Calculated properties

Formula, Symmetry, Case, Functional, Result
Na₂MnAlH₆, No. 225, -, r2SCAN meta-GGA, total magnetic moment per atom 0.00 μB/atom
BaPtS₃, No. 62, -, r2SCAN meta-GGA, bulk modulus B 63 GPa
SrLaMnRhO₆, No. 146, -, r2SCAN+U, total magnetic moment per atom 0.30 μB/atom
HfMn₃Co₄, No. 229, (310)-oriented surface, r2SCAN meta-GGA, γ_surf 2.33 J/m2